Within GGA-PBE, tetragonal nickel arsenide Ni9As in P4/m is found to have a density ρ of 8.99 g/cm^3, a decomposition energy ΔEd (compound minus competing phases) of 34 meV/atom, an E_coh of 4.62 eV atom⁻¹ and a density of states at the Fermi level of 1.66 per eV per atom.
Within r²SCAN, triclinic LiNi(SeO4)2 in P-1 is found to have a largest atomic magnetic moment of 0.91 μ_B, a volume magnetization μ0M of 0.00 T and an E(lowest non-FM order) − E(FM) of -1 meV per magnetic atom.
monoclinic lithium iron fluoride LiFe2F6 in C2/m was studied in r2SCAN+U, where its density ρ equals 3.77 g/cm^3 and its decomposition energy ΔEd (compound minus competing phases) equals 27 meV/atom.
tetragonal nickel beryllium carbide NiBe7C2 in I4/mmm was studied in r²SCAN, where its V/N equals 7 Å3/atom.
Within GGA-PBE, hexagonal intermetallic CaNi2Zn3 in P6/mmm is found to have a density ρ of 6.13 g/cm^3, a decomposition energy ΔEd (compound minus competing phases) of 17 meV/atom, an E_coh of 2.76 eV atom⁻¹ and a density of states at the Fermi level of 0.49 per eV per atom.
Within r2SCAN+rVV10, Li3GdF6 in P4/nmm is found to have a density ρ of 4.73 g/cm^3 and an E_coh of 5.08 eV atom⁻¹.
monoclinic Al3PS3 in Pc was studied in PBEsol's bands and phonons, by Fröhlich's formula, where its Fröhlich coupling constant α of the more strongly coupled carrier equals 1.2.
orthorhombic FeHPO3 in Pnma was studied in HSE, where its V/N equals 10 Å3/atom.
triclinic MgCr2SiO6 in P-1 was studied in r2SCAN+U, where its density ρ equals 4.21 g/cm^3 and its decomposition energy ΔEd (compound minus competing phases) equals 107 meV/atom.
Within r²SCAN, rhombohedral lithium aluminum ruthenium oxide LiAl2RuO6 in R3 is found to have a largest atomic magnetic moment of 1.52 μ_B, a volume magnetization μ0M of 0.00 T and an E(lowest non-FM order) − E(FM) of -19 meV per magnetic atom.
Cs2NaSbCl6 double perovskite was studied in HSE, where its computed VBM–CBM gap equals 3.9 eV.
rhombohedral copper oxide Cu7O8 in R-3m was studied in r²SCAN, where its V/N equals 12 Å3/atom.
Al2SiS in I-42d was studied in HSE, where its computed minimum vertical gap between the valence and conduction bands equals 2.15 eV.
tetragonal intermetallic PdPtBe2 in I4/mmm was studied in r²SCAN, where its density ρ equals 11.81 g/cm^3, its E_coh equals 5.04 eV atom⁻¹ and its density of states at the Fermi level equals 0.243 per eV per atom.
orthorhombic intermetallic EuPtAlSn in Cmc21 was studied in r²SCAN, where its V/N equals 22 Å3/atom.
Within r2SCANh, tetragonal yttrium silver sulfide YAgS2 in I41md is found to have a net magnetic moment μ of 0.0 μ_B/atom.
cubic intermetallic Cs3Hg13 in Fm-3m was studied in r²SCAN, where its density ρ equals 7.84 g/cm^3, its decomposition energy ΔEd (compound minus competing phases) equals 98 meV/atom, its E_coh equals 0.64 eV atom⁻¹ and its density of states at the Fermi level equals 0.58 per eV per atom.
NaLiBe2N2 in Aea2 was studied in r²SCAN, where its net magnetic moment μ equals 0.0 μ_B/atom.
orthorhombic actinium magnesium sulfide Ac2MgS4 in Pnma was studied in HSE, where its net magnetic moment μ equals 0.0 μ_B/atom.
Within HSE, tetragonal manganese indium aluminum selenide MnInAlSe4 in I-4 is found to have a computed VBM–CBM gap of 2.5 eV.
Measurements on HfGeTe (P4/nmm) find a density of 9.88 g/cm³ (tetragonal, X-ray density). Within GGA-PBE, tetragonal HfGeTe in P4/nmm is found to have a density ρ of 8.72 g/cm^3, an E_coh of 4.86 eV atom⁻¹ and a density of states at the Fermi level of 0.23 per eV per atom.
Within r²SCAN, tetragonal lead zirconium fluoride PbZrF8 in P-4 is found to have a V/N of 11 Å3/atom.
triclinic potassium hafnium tin sulfide K4Hf3Sn2S10 in P-1 was studied in r2SCAN+rVV10, where its weight loss as sulfur in the first decomposition step equals 5.1 %.
RbCuO2 in Cmcm was studied in r2SCAN+rVV10, where its G equals 16 GPa and its E equals 43 GPa.